Computed values

Task: estimate the PBEsol result for La2PtNi3 (space group R-3m).
Answer: formation energy -0.54 eV/atom

Q: What does HSE06 give for Zn3InBiSe6 (space group R3)?
A: The formation energy is -0.64 eV/atom.

Task: estimate the HSE06 result for Pd2NiIn4 (space group R-3m) (remark: doubtful: it includes the strain energy of another functional's geometry).
Answer: formation energy -0.35 eV/atom

Task: estimate the rVV10 result for C2N2S3 (space group Pnma).
Answer: formation energy 0.29 eV/atom

Q: What does vdW-DF2 give for Ir2NbGe2 (space group I4/mmm)?
A: The formation energy is 0.12 eV/atom.

Q: What does PET-OMat-S (machine-learned potential) give for Zr6FeMg5 (space group Immm)?
A: The formation energy is 0.08 eV/atom.

Q: What does OFR2 give for CuAgZnBr4 (space group P1) (ordered P1 structure with 67% unlike-atom pairs) (remark: doubtful: it includes the strain energy of another functional's geometry)?
A: The formation energy is -0.70 eV/atom.

Task: estimate the PBEsol result for Ti2MnIr2PdAl2 (space group P-4m2).
Answer: formation energy -0.85 eV/atom

Task: estimate the r2SCAN result for Ni5Sn (space group Cmmm) (remark: doubtful: it includes the strain energy of another functional's geometry).
Answer: formation energy -0.02 eV/atom

Task: estimate the r2SCAN+D3(BJ) result for HfH2Te2 (space group C2/m).
Answer: formation energy -0.56 eV/atom

Q: What does PBEsol give for YGeTeO6 (space group P312)?
A: The formation energy is -2.00 eV/atom.

Q: What does LDA give for SrAu4Sn (space group F-43m) (remark: doubtful: it includes the strain energy of another functional's geometry)?
A: The formation energy is -0.44 eV/atom.